{"compound": "monoclinic HfO2", "space_group": "P21/c", "system": "F on O's site next to Sc on Hf's site, charge -1, spin 1/2, on the O site with 3 Hf at a mean 2.08 Å, about C1 symmetry, nucleus: Hf with 6 O at 2.07 to 2.28 Å and 1 F at 2.19 Å, with the most spin", "method": "DD-PBE0 on HSE06 geometries", "remark": "hardly checked against measurements for such a metal; the orbital term is left out, and may be large; the isotropic part lacks core polarization", "A_iso(¹⁷⁷Hf) [MHz]": -11.6, "¹⁷⁷Hf dipolar HFC A_dip (A∥ = A_iso + 2A_dip) [MHz]": 7.24}
{"compound": "ordered Hf0.5Zr0.5O2", "space_group": "Pc, no. 7", "system": "substitutional Ag impurity at the Hf site (Ag_Hf), polar orthorhombic phase, Hf and Zr in alternate (001) planes, charge +1, spin 1, about C1 symmetry, nucleus: Hf with 7 O at 2.03 to 2.24 Å, 2.24 Å from the atom with the most spin", "method": "DD-PBE0 on HSE06 geometries", "remark": "hardly checked against measurements for such a metal; a lower, rearranged state exists; the isotropic part lacks core polarization", "A_iso(¹⁷⁷Hf) [MHz]": -6.41, "¹⁷⁷Hf dipolar HFC A_dip (A∥ = A_iso + 2A_dip) [MHz]": -0.22}